Q: What does r2SCAN meta-GGA give for a gold-on-nickel substitution (next to 4 Co, 4 Fe and 4 Ni) in Ni4Co2FeMn [#99] (1/16 substitution)?
A: The lattice parameter a is 3.526 Å, the length of lattice vector c is 7.290 Å, the average distance from the dopant site to its 12 nearest neighbors is 2.578 Å and the relative variation of the volume per atom is 2.159 %.

Task: estimate the DFT (PBEsol) result for a neutral vacancy on the tungsten sublattice in RuWTa2 [#225] (32-atom host supercell).
Answer: DOS within ~0.4 eV of EF 0.440 states/eV per atom

Task: estimate the DFT-LDA result for a neutral Cd-on-Sr antisite in Rb2SrCdAs2 [P-4m2] (24-atom cell, from the pure elements) (remark: doubtful: it includes the strain energy of another functional's geometry).
Answer: formation enthalpy 1.78 eV

Task: estimate the HSEsol result for a (101)-oriented surface of K2SCl4Br2 [#87] (t_film = 22.7 Å).
Answer: E_vac − E_VBM 6.68 eV